Computed values

MACE-MPA-0+D3(BJ) (machine-learned potential) gives Mg₂Zn₃S₃O₂ (P1, #1) a V/N of 16.5 Å^3/atom.

PBEsol gives a substitutional vanadium impurity at the rhenium site in double perovskite Ba₂CaReO₆ (I4/m, #87) (1/4 substitution) an a-axis lattice constant of 5.851 Å, a c-axis length of 8.323 Å, a ⟨dNN⟩ (dopant site, 6-fold coordination) of 1.898 Å and a per-atom volume change ΔV/V0 of -0.798 %.

TASK predicts that AuAsO₄(100) surface (I4̄, #82) (9.0 Å slab) has an electron affinity (EA) of 6.00 eV.

LDA gives a (100) film of KNa2VSe4 (about 11 Å thick (on the ordered crystal's own axes), with S for the outermost Se) an IP of 5.46 eV.

r2SCAN predicts that a substitutional tellurium impurity at the antimony site (site 4 of 4) in HgGa₄Sb₄Se (Cm, #8) (1/12 substitution) (remark: doubtful) has a substitution energy E_sub of 0.35 eV.

PBEsol predicts that the (100) surface of HfZrAs2S2 (Imm2) (5.3 Å film) has an E_surf of 1.27 J m-2.

HSE12 predicts that a sheet of Ga₂TeSe (C2/m, #12) (1L) has an IP of 6.15 eV.

PBEsol predicts that Ru₃Ir₂Cu₂Al₃ (P1̄, #2) has a density of states within about 0.4 eV of the Fermi energy of 0.889 states/eV per atom.

r2SCAN+SOC predicts that Nb₂Ti₃C₅(100) surface (C2/m, #12) (17.8 Å slab) has a work function φ of 3.93 eV.

optPBE-vdW predicts that Ni substituting for Si (6-fold site) in TiCoSi4 (R-3m) (1 in 16) has a density of states within about 0.4 eV of the Fermi energy of 0.455 states/eV per atom.

PBEsol predicts that a substitutional arsenic impurity at the tellurium site (site 2 of 3) in Cd₃SeTe₂ (C222, #21) (12.5% As-doped) (remark: doubtful) has a cell spin magnetic moment of 0.221 Bohr magnetons and a maximum site-projected spin moment of 0.057 Bohr magnetons.

PET-OMat-S (machine-learned potential) gives the neutral cobalt vacancy in Mn₂CoSi (I4/mmm, #139) (32-atom simulation cell, with respect to the elemental phases) a defect formation energy of 1.32 eV.

HSE06 predicts that Hf₈C₄N₃ (C2/m, #12) has a density of states within about 0.4 eV of the Fermi energy of 0.199 states/eV per atom.

rMS-RPBEl gives SrAu₂Sn₂(100) surface (P4/nmm, #129) (9.3 Å slab) a work function φ of 3.71 eV.

HSE06 gives the (110) surface of Hf3Sb (I-4) (15.7 Å film) a density of states within about 0.2 eV of the Fermi energy of 0.558 states/eV per atom.

HSE06 predicts that the (100) surface of K2CdSnS4 (C2) (10.6 Å film) has an IP of 6.35 eV.